First-principles data

Q: What does r²SCAN give for interstitial platinum diffusion in hexagonal zirconium diboride [P6/mmm] (remark: not checked against measurements; a lower path may be missing)?
A: The migration barrier (within the (001) plane) is 4.44 eV, the upper bound on the migration barrier (in all three dimensions) is 4.46 eV and the migration barrier as a true interstitial, never resting on a host atom's site is 0.33 eV.

Task: estimate the r2SCAN+rVV10 result for a neutral Pb atom on Si's site in biaxially strained H-covered Si(001)-(2×1), ε = +1.5% (2.44 nm² cell) (remark: this method missed its lab check).
Answer: segregation energy from the ninth atomic layer to the sixth atomic layer (negative if favourable) -0.02 eV

Task: estimate the r²SCAN result for GaSb (space group F-43m) doped with C to 1.1×10²¹ cm⁻³ (6.25% substitution of Sb) (periodic array of neutral dopants, at the undoped r2SCAN+rVV10 lattice, no spin-orbit coupling) (remark: not checked against measurements).
Answer: dopant scattering potential for holes (rms matrix element times cell volume, between states 0.73 Å⁻¹ apart and 0.32 eV from the band edge) 120 eV Å³

Q: What does RPBE-D3//r2SCAN+rVV10 give for HNEtMe adsorbed on Si(111), with one H on each top Si atom (coverage 0.87 per nm², intact) (remark: not checked against measurements)?
A: The adsorption energy (negative if bound) is -0.26 eV.

Task: estimate the LAK on r2SCAN geometries result for an O atom (bonded to 2 In and 1 Zn; 2.97 Å from the defect) at an O vacancy (charge +2; the missing O was bonded to 2 In and 2 Zn; nearest metals Zn at 2.1 Å, In at 2.2 Å, In at 2.3 Å, Zn at 2.4 Å and Zn at 3.2 Å) in amorphous In-Ga-Zn oxide (In:Ga:Zn = 5:1:6) (remark: such values missed their lab check; a learned potential made the glass).
Answer: quadrupole coupling C_Q of ¹⁷O 4.42 MHz

Task: estimate the r2SCAN+rVV10 result for the band of the bend of OH bonded to Si (mixed with the motion of the slab's own bonds; Si-O stretch of OH bonded to Si; the lower in wavenumber of 2 such; 2 modes per cell) at the reacting site after the step O-H* + HfCl4 → O-HfCl3* + HCl on α-cristobalite SiO2(101) with 4.9 single silanols per nm² (1.6 nm² cell) (remark: not checked against measurements; the product may have lower forms; less sure, as it couples to atoms that were held).
Answer: infrared intensity (per cell, field normal to the surface) 110 km/mol

Task: estimate the HSE06-D3(BJ)//r2SCAN+rVV10 result for a neutral Ge atom on In's site in bare InP(110) surface (1.47 nm² cell) (remark: r2SCAN+rVV10 missed its lab check; may include the trapping of the dopant's carrier).
Answer: segregation energy from the sixth atomic layer to the top atomic layer (negative if favourable) -0.80 eV, segregation energy from the sixth atomic layer to the second atomic layer (negative if favourable) -0.30 eV, segregation energy from the sixth atomic layer to the third atomic layer (negative if favourable) -0.09 eV and segregation energy from the sixth atomic layer to the fourth atomic layer (negative if favourable) -0.01 eV

Q: What does r2SCAN-D4//ωB97X-D3(BJ) give for the gas-phase oxidative addition Ru(cod)(CO)2 + SiH2Cl2 → Ru(SiH2Cl)(cod)Cl(CO)2 (cod: 1,5-cyclooctadiene) (remark: the same calculation in ωB97M-V missed its lab check on activation energies)?
A: The activation enthalpy at 298 K (from separated reactants, singlet path) is 1.4 kJ/mol.